DFT results

transition-state theory on rev-vdW-DF2//r²SCAN+rVV10 gives the reaction MoCp2H2 → C10H11Mo* + H* (by C-H scission; MoCp2H2 = bis(cyclopentadienyl)dihydridomolybdenum) at a full inhibitor layer of acetylacetone (enol) (bound by Hacac → C5H7O2* + ½ H2; 2.7 per nm²) on bare W(110) (1.48 nm² cell, gas at 10 Pa) (remark: not checked against measurements; assumes that the H is carried off; the inhibitors move aside, over an unknown barrier; with estimated vibrations) a log10 of the net turnover frequency in s⁻¹ at 150 °C, neglecting competing reactions of -25.3, a log10 of the net turnover frequency in s⁻¹ at 250 °C, neglecting competing reactions of -20.7 and a log10 of the net turnover frequency in s⁻¹ at 350 °C, neglecting competing reactions of -17.5.

r²SCAN+rVV10 predicts that the reaction O-[C3H9Si]* + Hf(NO3)4 → O-Hf(NO3)3* + [C3H9Si]NO3 at a full inhibitor layer of (dimethylamino)trimethylsilane (bound by SiMe3(NMe2) + H* → SiC3H9* + C2H7N; 2.5 per nm²), less one molecule per cell, on amorphous HfO2 film surface with an areal OH density of 6.7/nm² (1.19 nm² of surface per supercell) (remark: one patch of a glass that a learned potential made) has a Bader partial charge on the reacting Si atom in the transition-state structure of 2.97 e and a Bader partial charge on the reacting Hf atom in the transition-state structure of 2.71 e.

transition-state theory on r²SCAN+rVV10 predicts that the reaction C2H6ClSi* → CH3* + CH3ClSi* at a full inhibitor layer of dichlorodimethylsilane (bound by SiMe2Cl2 → SiC2H6Cl* + Cl*; 1.7 per nm²) on clean TiN (100) facet (1.78 nm² of surface per supercell) (remark: this method missed its lab check on layers' densities and losses; faster ways of decomposing weren't searched; the product can fall back, so it assumes a further step that takes 1 s; the products may lie far above their lowest places; with estimated vibrations) has a log10 of the net turnover frequency in s⁻¹ at 150 °C, neglecting competing reactions of -14.8, a log10 of the net turnover frequency in s⁻¹ at 250 °C, neglecting competing reactions of -12.0, a log10 of the net turnover frequency in s⁻¹ at 350 °C, neglecting competing reactions of -10.1 and a log10 of the net turnover frequency in s⁻¹ at 450 °C, neglecting competing reactions of -8.8.

r²SCAN+rVV10 gives the reaction O-H* + Hf(NMe2)4 → O-Hf(NMe2)3* + HNMe2 (Hf(NMe2)4 = tetrakis(dimethylamido)hafnium) at a full inhibitor layer of (dimethylamino)dimethyl(octyl)silane (bound by SiMe2(nOct)(NMe2) + H* → SiC10H23* + C2H7N; 2.8 per nm²) on amorphous SiO2 film surface with an areal OH density of 4.1/nm² (1.45 nm² of surface per supercell) (remark: an unconfirmed saddle; one patch of a glass that a learned potential made; the slab has a lower form) an interatomic distance between the reacting hydrogen and nitrogen atoms at the transition state of 1.02 angstrom, an interatomic distance between the reacting hafnium and oxygen atoms at the transition state of 2.68 angstrom, an interatomic distance between the reacting oxygen and hydrogen atoms at the transition state of 2.13 angstrom and an interatomic distance between the reacting hafnium and nitrogen atoms at the transition state of 2.27 angstrom.

transition-state theory on r²SCAN+rVV10 predicts that the reaction HfCl4 → HfCl3* + Cl* at a full inhibitor layer of p-toluidine (bound by toluidine → C7H8N* + ½ H2; 1.9 per nm²), less one molecule per cell, on bare Ru(0001) (1.57 nm² cell, gas at 10 Pa) (remark: not checked against measurements; the product can fall back, so it assumes a further step that takes 1 s; with estimated vibrations) has a log10 of the net turnover frequency in s⁻¹ at 150 °C, neglecting competing reactions of 4.0, a log10 of the net turnover frequency in s⁻¹ at 250 °C, neglecting competing reactions of 3.5 and a log10 of the net turnover frequency in s⁻¹ at 350 °C, neglecting competing reactions of 3.1.

transition-state theory on optB88-vdW//r²SCAN+rVV10 gives the reaction Ru(EtCp)(NC4H4) → Ru(EtCp)* + NC4H4* (Ru(EtCp)(NC4H4) = (ethylcyclopentadienyl)(pyrrolyl)ruthenium) at a full inhibitor layer of aniline (bound by aniline → C6H6N* + ½ H2; 5.4 per nm²), less one molecule per cell, on Cu (111), bare (1.48 nm² slab cell, gas phase at 10 Pa) (remark: not checked against measurements; a higher saddle may lie on the way; a surface atom is drawn up, over an unknown barrier; from a constrained structure, not a true saddle; with estimated vibrations) a log10 k_fwd (k_fwd in s⁻¹, adsorbed reactant) at 250 °C of -12.6.